We ran r²SCAN on Re2IrB6 [#63] and found that its bulk elastic modulus is 341 GPa.
When ReTcB4 [Pmmn] is calculated with r²SCAN, the bulk elastic modulus is 338 GPa.
We ran r2SCAN+U on murdochite-type Mg6MnO8 and found that its ρ_calc is 3.73 g/cm^3 and its decomposition energy (negative if stable) is -13 meV/atom.
When GaGeSe [#164] (gap: HSE06, wavelength: 589, thickness: 500) is calculated with r2SCAN with spin-orbit coupling, by independent particles and with the shift to HSE06's gap, where absorption reaches 1 per μm (remark: 0.33 eV above the gap), the photon energy at which the absorption coefficient reaches 1 μm⁻¹ with spin-orbit coupling is 1.31 eV.
We ran r2SCAN+U on Rb3MoO4 [#14] and found that its ρ_calc is 4.14 g/cm^3 and its decomposition energy (negative if stable) is -10 meV/atom.
When YB2C3(021) surface [#65] is calculated with r²SCAN, the surface energy per unit area is 1.56 J m⁻².
We ran r²SCAN on Bi7Ga2O11 [#9] and found that its width of the transparency window above the lowest plasmon is 0.00 eV, its spectral width of the hyperbolic region is 0.54 eV, its CIE 1976 a,b chroma is 7, its L* colour parameter is 56, its a* (redness/greenness) is 2 and its yellowness (b*) is -7.
When WRe3Co [#38] is calculated with r²SCAN, the bulk elastic modulus is 325 GPa.
We ran r²SCAN on quaternary Heusler VMnCoAl [F-43m] and found that its volume per atom is 11.5 A^3/atom.
We ran r2SCAN+rVV10 on titanium trisulfide (TiS3) [#11] and found that its magnetic moment is 0.00 μB/atom.
When KSrPb2Hf2TiTaS12 [#6] is calculated with r2SCAN with the gap of HSE06, with independent particles, the imaginary refractive index k of the film at 248 nm is 1.59 and the real part of the film's complex refractive index at 248 nm is 2.71.
We ran rev-vdW-DF2 on Pd3Sb2Te2 [#166] and found that its formation energy per atom is -0.35 eV atom⁻¹.
We ran r²SCAN on AuAlO2 [R-3m] (temperature: 300) and found that its κ_L,c(300 K) from DFT (r2SCAN) + phonon BTE is 34.56 W/m-K.
When MgGa2GeSb4(110) surface [#82] is calculated with r²SCAN, the surface energy per unit area is 0.54 J m⁻².
When actinium oxide (Ac2O3) [#12] (temperature: 300) is calculated with r²SCAN, the lattice thermal conductivity along the most conductive direction at room temperature (BTE, r2SCAN) is 2.31 W/m-K, the Tr(κ_L)/3 of the isotopically pure material at room temperature (BTE, r2SCAN functional) is 1.70 W/m-K, the r2SCAN BTE 4ph share of heat-carrying phonon scattering at room temperature is 23.7 %, the phonon mean free path at 50% cumulative lattice thermal conductivity at room temperature (BTE, r2SCAN) is 5.1 nm, the BTE-calculated LTC along the a axis at room temperature using r2SCAN is 1.27 W/m-K and the b-axis κ_l at room temperature obtained by solving the BTE with the r²SCAN functional is 2.31 W/m-K.
In the lab, HfO2 (phase not stated) shows a band gap of 5.6 eV (approximate, gate dielectric). When cubic HfO2 [Fm-3m] is calculated with HSE06, the calculated E_gap is 5.41 eV.